{"formula": "(101) Ti2MoGe2 surface", "sg": "P4/mbm", "case": "12.3-Å-thick slab", "xc": "HSE12", "computed E_gap [eV]": 0.00}
{"formula": "(110) MnFeAl2 surface", "sg": "Fm-3m", "case": "4.1-Å-thick slab", "xc": "PBEsol+DMFT", "computed E_gap [eV]": 0.00}
{"formula": "Au3Sb2", "case": "(0001) film, about 8 Å thick, with Ni for the outermost Au", "xc": "HISS", "computed E_gap [eV]": 0.00}
{"formula": "Hg3STe2", "sg": "Imm2", "xc": "HSE06", "computed E_gap [eV]": 0.00}
{"formula": "Pu2Pd2In", "sg": "P4/mbm", "xc": "HSE06", "remark": "not the ground state", "computed E_gap [eV]": 0.00}
{"formula": "(110) HfCoNiGa surface", "sg": "F-43m", "case": "8.5-Å-thick slab", "xc": "r²SCAN", "computed E_gap [eV]": 0.00}
{"formula": "NbCrGaC", "sg": "P63mc", "case": "(11-20) surface, 6.0 Å film", "xc": "HSE06", "computed E_gap [eV]": 0.00}
{"formula": "MgSc4PdCu2", "sg": "R-3m", "xc": "HSE12s", "computed E_gap [eV]": 0.00}
{"formula": "(100) Ba2InTe4 surface", "sg": "P2_1/m", "case": "7.8-Å-thick slab", "xc": "HSE06", "computed E_gap [eV]": 0.00}
{"formula": "HgZnS2", "sg": "Cm", "case": "(010) surface, 3.9 Å film", "xc": "HSE06", "computed E_gap [eV]": 2.78}
{"formula": "SrCaI4", "sg": "P2/m", "case": "sheet, 1 layer", "xc": "r2SCAN+D3(BJ)", "computed E_gap [eV]": 4.47}
{"formula": "AlBN2", "sg": "P-4m2", "xc": "r²SCAN", "computed E_gap [eV]": 3.22}
{"formula": "Sc2SnN", "sg": "R-3m", "case": "(11-20) surface, 9.8 Å film", "xc": "HSE06", "computed E_gap [eV]": 0.00}
{"formula": "(100) La2Pd2Cu surface", "sg": "Immm", "case": "4.5-Å-thick slab", "xc": "PBEsol", "computed E_gap [eV]": 0.00}
{"formula": "ordered Mo0.5W0.5Te2", "sg": "Pmn2_1", "xc": "HSE06+D3(BJ)", "computed E_gap [eV]": 0.00}
{"formula": "Sc2Ga4AlInO12", "sg": "C2", "xc": "B1WC", "computed E_gap [eV]": 4.19}
{"formula": "Ag2In2Te3Se", "sg": "C2", "xc": "HSE06", "computed E_gap [eV]": 0.96}
{"formula": "(001) B19 WIr surface", "sg": "Pmma", "case": "9.6-Å-thick slab", "xc": "LDA", "computed E_gap [eV]": 0.00}
{"formula": "BaSrAgSbO6", "sg": "I-4", "xc": "PBEsol", "computed E_gap [eV]": 0.88}
{"formula": "(100) Pd6CuAl2 surface", "sg": "Fmmm", "case": "6.0-Å-thick slab", "xc": "HSE06", "computed E_gap [eV]": 0.00}
{"formula": "(110) HfZrAuAg surface", "sg": "P4mm", "case": "12.2-Å-thick slab", "xc": "HSEsol", "computed E_gap [eV]": 0.00}
{"formula": "Sr2CaMg3", "case": "(110) surface slab, ≈9-Å-thick layer with the outermost Ca substituted by Y, indices in the ordered crystal's lattice basis", "xc": "HISS+SOC", "computed E_gap [eV]": 0.00}
{"formula": "TaWCo3", "sg": "Cc", "xc": "HSE06", "computed E_gap [eV]": 0.00}
{"formula": "YZn2Ga", "case": "(10-10) film, about 7 Å thick (on the ordered crystal's own axes), with La for the outermost Y", "xc": "r²SCAN", "computed E_gap [eV]": 0.00}